Simulation summary

Within r²SCAN+rVV10, CuLa2CsS4 in No. 12 is found to have a net moment of 0.00 μB/atom.
Cs2BaSrCl6 in Fm-3m was studied in DFT-r2SCAN, where its density equals 2.96 g/cm³, its energy above competing phases equals 52 meV/atom and its cohesive energy equals 3.90 eV/atom.
BaK2GeSe4 in No. 121 was studied in HSEsol, where its calculated band gap equals 2.72 eV.
Within DFT-r2SCAN, AlCr3B2 in No. 25 (without spin polarization) is found to have a bulk modulus of 231 GPa.
Li3Co5O8 in P2/m was studied in r²SCAN+U, where its volume equals 8.4 Å³/atom.
orthorhombic perovskite barium zirconium trisulfide was studied in DFT-PBE, where its energy of formation equals -1.86 eV/atom.
vanadium monoantimonide(111) surface in No. 63 was studied in DFT-r2SCAN, where its surface energy equals 0.92 J/m2.
Within r²SCAN+U, FeP2O7 in No. 4 is found to have a density of 2.81 g/cm³.
Within DFT-PBE, Sn2Ni2Sm in No. 11 is found to have a density of 8.43 g/cm³, an energy above competing phases of -23 meV/atom and a states at Fermi level of 0.62 per eV per atom.
Within DFT-HSE06, Th5O8Se2 in No. 139 is found to have a calculated band gap of 2.12 eV.
As measured, CdSO4 (rhombic, Pmn21) has a density of 4.69 g/cm³. anhydrous cadmium sulfate in No. 152 was studied in DFT-r2SCAN, where its density equals 4.70 g/cm³, its energy above competing phases equals 33 meV/atom and its cohesive energy equals 4.06 eV/atom.
Within G0W0 with spin-orbit coupling, AuCs2Br in No. 166 is found to have a calculated band gap of 5.11 eV.
Within DFT-r2SCAN, YRh4Si4 in I4/mmm is found to have a net moment of 0.00 μB/atom.
Within DFT-r2SCAN, lithium iron dioxide in No. 66 is found to have a volume of 8.9 Å³/atom.
Within r²SCAN+rVV10, InBiPbTe4 in No. 156 is found to have a calculated band gap of a free layer of 0.86 eV.
CsSnSbSe3 in R3m was studied in r²SCAN+rVV10, where its energy of formation equals -0.64 eV/atom.
Within DFT-PBE, MnBa2SbO6 in No. 139 is found to have a largest atomic moment of 3.15 μB, a magnetisation of 0.34 T, a size of the spin polarisation at Fermi level of 100 % and a lead of parallel spins over the best other order of 11 meV per magnetic atom.
MnRbCl4 in No. 148 was studied in r²SCAN+U, where its calculated band gap equals 1.20 eV.
Ga2Pt5Fe in No. 65 was studied in DFT-r2SCAN, where its volume equals 14.7 Å³/atom.
Within r²SCAN+U, Ca2FeReO6 in P21/c is found to have an energy of formation of -2.49 eV/atom.
AuMgAs in No. 186 was studied in DFT-r2SCAN, where its volume equals 19.5 Å³/atom.
Within DFT-r2SCAN, ScMn2 in Ama2 is found to have a density of 5.07 g/cm³, an energy above competing phases of 9 meV/atom, a cohesive energy of 3.62 eV/atom and a states at Fermi level of 0.67 per eV per atom.
Na2PdS2 in Cmc21 was studied in DFT-HSE06, where its calculated band gap equals 2.02 eV.
ZrAlK3Br10 in No. 160 was studied in DFT-HSE06, where its calculated band gap equals 4.14 eV.